First-principles data

formula, symmetry, case, theory, remark, result
"In-Ga-Zn oxide (amorphous, 3:1:2 metal atomic ratio)", -, "O atom (bonded to 1 In and 2 Ga; 3.57 Å from the defect) at an O vacancy holding two H (charge +2; as one H on metal and a hydroxyl; the missing O was bonded to 1 In and 2 Zn; nearest metals Zn at 1.9 Å, Zn at 2.0 Å, In at 2.1 Å, In at 3.3 Å and Ga at 3.4 Å)", HSE06 on r2SCAN geometries, such values missed their lab check; a learned potential made the glass, quadrupole coupling C_Q of ¹⁷O 4.40 MHz
SiO2/Si0.75Ge0.25(001) interface with the Si0.75Ge0.25 strained to Si, -, "Si dangling bond (backed by two Si and one Ge, a model of the Pb1 centre) near the interface, 1.0 Å into the Si0.75Ge0.25 from interface 1, total charge 0, reaction: Si• + H2S → Si-SH + H", RPBE, one path at one site in one model; an end point may not be fully relaxed; not checked against measurements, forward barrier 1.84 eV
"In-Ga-Zn oxide (amorphous, 2:3:1 metal atomic ratio)", -, "12 O atoms (those within 4 Å of the defect) at an O vacancy (charge 0; the missing O was bonded to 1 In and 2 Ga; nearest metals Ga at 1.6 Å, Ga at 1.6 Å, In at 2.3 Å, Ga at 3.5 Å and Ga at 3.8 Å)", DFT (r2SCAN), not checked against measurements; a learned potential made the glass, mean initial-state O 1s binding-energy shift (relative to the same atoms without the defect) 0.06 eV
CC(O)CO on the (100) surface of iridium, -, -, RPBE//rev-vdW-DF2, the same calculation in rev-vdW-DF2 missed its lab check, "formation energy (against CH4(g), H2O(g) and H2(g)) 5.53 eV"
surface reaction Ta(CH3)3Cl2(ad) → Ta(CH3)2Cl2(ad) + CH3(ad) on Al-terminated Al3Ta(110) after deposition of 17.2 Al atoms/nm², -, slab cell with a surface area of 1.4 nm², harmonic transition-state theory on optB88-vdW//rev-vdW-DF2, "the same calculation in rev-vdW-DF2 missed its lab check on clean surfaces' barriers; may be too fast, as any rise to the separated fragments isn't counted; DFT didn't follow the whole path", log10 of the forward rate constant in s⁻¹ (200 °C) 5.1; log10 of the forward rate constant in s⁻¹ (300 °C) 6.3; log10 of the forward rate constant in s⁻¹ (400 °C) 7.2; log10 of the reaction probability per collision from the gas (300 °C) -5.9
"heavily Ce-doped α-Ga2O3 (R-3c), [Ce] = 6.5×10²⁰ cm⁻³ (1.56% of Ga sites)", -, "periodic neutral impurities, r2SCAN lattice of the undoped host", DFT (r2SCAN), "the same calculation in HSE06 missed its lab check; dopant states pin the Fermi level, so the carrier count is an estimate", change from spin-orbit coupling in the optical effective mass (undoped host with as many electrons in rigid bands) 0.0 %
orthorhombic SiTi, Pnma, "Fe dissolved, rich limits from the elemental reference phases or the onset of spontaneous vacancy formation, neglecting secondary compound phases", RPBE on r2SCAN geometries, the same calculation in r2SCAN missed its lab check, "equilibrium activation energy of diffusion by Ti vacancies, from its most stable site (Ti-rich) 7.88 eV; equilibrium activation energy of diffusion by Ti vacancies, from its most stable site (Si-rich) 4.30 eV"
substitutional K on the Hf site in amorphous Hf41Si11N48, -, avg. over sites, PBEsol on r2SCAN geometries, not checked against measurements; a learned potential made the glass, substitution energy (against bulk K and bulk Hf) 3.58 eV
pyridine(ads) on the bare (110) facet of Nb, -, "adsorbed without dissociation, 0.81/nm²", r2SCAN+rVV10, -, deformation energy of the surface 0.35 eV; deformation energy of the adsorbate 3.53 eV; interaction energy of the deformed adsorbate and surface -7.46 eV; nonlocal dispersion term of the adsorption energy -0.60 eV
interstitial germanium near the interface of a HfO2/SiO2 stack on Si0.75Ge0.25(001) strained to the Si lattice, -, "1.4 Å into the amorphous SiO2 from interface 4, the lower (001) face of Si0.75Ge0.25 against SiO2, bonded to 3 O at charge +2, bonded to 1 H + 1 O + 2 Si at charge 0, Fermi level at the VBM of Si0.75Ge0.25, against Ge", hybrid DFT (HSE06), one site in one model; the defect moves or rebonds away from this site; not converged with the cell's size; not checked against measurements, formation energy (charge 0) 0.57 eV
amorphous In-Ga-Zn oxide (In:Ga:Zn = 1:1:2), -, "In atom (bonded to 4 O; 3.97 Å from the defect) at an O vacancy (charge 0; the missing O was bonded to 2 In and 1 Ga; nearest metals Ga at 1.5 Å, In at 1.7 Å, In at 2.2 Å, Ga at 3.3 Å and Ga at 3.5 Å)", HSE06 on r2SCAN geometries, "such values missed their lab check, which had only other elements; a learned potential made the glass", quadrupole coupling C_Q of ¹¹⁵In 289 MHz
Hf-O bond cleavage of cluster Hf(OH)3-OHf(OH)3 (modelling HfO2) by aqueous oxalic acid, -, "with 3 extra explicit water molecules and 1 M etchant, route where the new group first attaches to the metal", r2SCAN-D4/SMD//B3LYP-D4, "this method missed its lab check; in ωB97M-V/SMD it lies below a neighboring minimum, so is no barrier from that side; includes the metal's uptake of water; the metal may hold too few waters; forms with a further bridge, which can be much lower, were left out", "Gibbs energy of the first transition state relative to the separated reactants (Hf-O forms, 25 °C) -104.5 kJ/mol"
SnF4(001), -, "reaction Sn(NH2)* + F* + NH3(g) → Sn(NH2)2* + HF(g) at a top Sn atom (originally bonded to 6 F), 1.65 nm² slab cell", HSE06-D3(BJ)//r2SCAN+rVV10, not checked against measurements, reaction energy of the ligand's uptake -0.09 eV
diamond (C), -, "fluorine interstitial defect (F(i)), charge state -1, free-carrier scattering neglected, defect concentration 1 × 10²⁰ cm⁻³", r2SCAN + T-matrix and Boltzmann transport, "this method missed its lab check on dopants that give free carriers; may not be converged in the phonon mesh; rough, as an atom is too loosely held to be harmonic", lattice thermal conductivity at 200 K 1500 W/(m K); lattice thermal conductivity at 400 K 666 W/(m K); lattice thermal conductivity at 600 K 501 W/(m K)
W-site vacancy on the Si-terminated (112) surface of C11b WSi2, -, most stable of the surface-atom displacements tried in the original surface cell, DFT (r2SCAN), this method missed its lab check on pure metals' adatoms; its lowest form is Si vacancy plus W vacancy plus Si adatom; a lower path may exist; may depend on the cell's size; this form of the face wouldn't be stable in equilibrium, migration barrier (along [11-1]) 4.55 eV; migration barrier counted from the lowest metastable state on its path (along [11-1]) 4.08 eV; migration barrier (across [11-1]) 4.49 eV; migration barrier counted from the lowest metastable state on its path (across [11-1]) 4.02 eV
a Ga dangling bond (backed by three N) near the interface of SiO2 on the polar faces of Al0.25Ga0.75N, -, "0.6 Å into the Al0.25Ga0.75N from interface 1, the metal face, (0001), of Al0.25Ga0.75N against SiO2, total charge 0, reaction: among the atoms of Ga-H + HF, a step that breaks Ga-H and O-H and forms Al-F, Ga-O, Ga-O and H-H", DFT (r2SCAN), "one path at one site in one model; a more direct path may be much lower; may include a change elsewhere in the stack; more than one step, with one saddle converged; not checked against measurements", forward barrier 0.82 eV; reverse barrier 0.33 eV